otherwise H-covered 4H-SiC(0001) with bilayer steps, reaction Al(CH3)3(g) → Al(CH3)2* + CH3* (dissociative adsorption; Al(CH3)2 goes to the C atom and CH3 to the Si atom) at an atom of a step's edge and a top atom bonded to it (bare C and bare Si), 2.62 nm² cell by RPBE//r²SCAN+rVV10 (remark: not checked against measurements) -> reaction energy (from the separated reactants to the product) -2.10 eV
bond-breaking step that turns adsorbed CH3CH(CH3)NCHCHNC(CH3)CH3 into adsorbed CH3CH(CH3)NCHCHNC(CH2)CH3 plus hydrogen adatom on Al/Co-terminated CoAl(110) by RPBE//rev-vdW-DF2 (remark: not checked against measurements) -> reaction energy (each species adsorbed separately) -0.46 eV
*CHCHCCH → *CHCHCC + *H over Cu(111) by r²SCAN+rVV10//rev-vdW-DF2 (remark: not checked against measurements) -> reaction energy (each species adsorbed separately) 0.27 eV
reaction Al(CH3CH(CH2)CH3)(Cp)* → Al(CH3CH(CH2)CH3)* + (Cp)* on Al-terminated Al3Ti(110) by optB88-vdW//rev-vdW-DF2 (remark: this method puts whole depositions too far uphill) -> reaction energy (each species adsorbed separately) -0.05 eV
alpha-cristobalite SiO2 (101) surface, single silanol coverage 4.9 /nm², reaction O-GaMe2* → O-Ga(CH2)* + CH4 (hydrogen transfer between ligands; following O-H* + GaMe3 → O-GaMe2* + CH4; the grafted Ga is bonded to one O and one OH of the surface), 1.63 nm² supercell by HSE06-D3(BJ)//r²SCAN+rVV10 (remark: not checked against measurements; other bonds change too) -> reaction energy (to the separated products) -0.26 eV, reaction energy (to the adsorbed products, before desorption) -0.43 eV, desorption energy of the gaseous product 0.16 eV
amorphous Si3N4 with 4.3 NH2 and 4.3 NH per 100 Å² of surface, reaction [CHO2]* + Hf(NMe2)4 → NMe2* + [CHO2]Hf(NMe2)3 (Hf(NMe2)4 = tetrakis(dimethylamido)hafnium) at a full inhibitor layer of HCOOH (bound by HCOOH + NH2* → CHO2* + NH3; 4.3 per nm²), surface cell area 1.16 nm² by optB88-vdW//r²SCAN+rVV10 (remark: not checked against measurements; its edge-sharing tetrahedra may be unusually reactive; one patch of a glass that a learned potential made; other bonds change too; the slab has a lower form) -> reaction energy (from the separated reactants to the adsorbed products) -2.15 eV, reaction energy (from the separated reactants to the separated products) -0.47 eV
CH2CHC(CCH)CHC + O → CHCHC(CCH)CHC + OH reaction with all species adsorbed on Ru(10-15) by rev-vdW-DF2 (remark: not checked against measurements) -> reaction energy (each species adsorbed separately) 0.34 eV
clean Co(0001), reaction MoCl5 → MoCl4* + Cl*, surface cell area 0.84 nm² by optB88-vdW//r²SCAN+rVV10 (remark: not checked against measurements; its electronic state is in doubt) -> reaction energy (from the separated reactants to the adsorbed products, with the surface annealed) -4.70 eV
reaction of Rh(acac)2* with H* to form Rh(acac)* and Hacac* on the Rh(211) surface, Hacac: acetylacetone (enol), acac: acetylacetonate by rev-vdW-DF2 (remark: this method puts whole depositions too far uphill) -> reaction energy (each species adsorbed separately) -0.17 eV
reaction Mo((CH3)3CN)* + O* → Mo(CH3C(CH2)(CH3)N)* + OH* on Mo(111) by r²SCAN+rVV10//rev-vdW-DF2 (remark: this method puts whole depositions too far uphill) -> reaction energy (each species adsorbed separately) 0.46 eV
amorphous Al2O3 surface bearing 7.2 OH groups per nm², reaction Ta(NMe2)5 → Ta(NMe2)4* + NMe2* (Ta(NMe2)5 = pentakis(dimethylamido)tantalum), surface cell area 1.11 nm² by rev-vdW-DF2//r²SCAN+rVV10 (remark: not checked against measurements; one patch of a glass that a learned potential made; other bonds change too; the slab has a lower form) -> reaction energy (from the separated reactants to the adsorbed products, with the surface annealed) -1.74 eV
the reaction CHNH2* → CNH2* + H* on Si-terminated tetragonal WSi2(112) by rev-vdW-DF2 (remark: not checked against measurements; the surface itself rearranges) -> reaction energy (each species adsorbed separately) -0.10 eV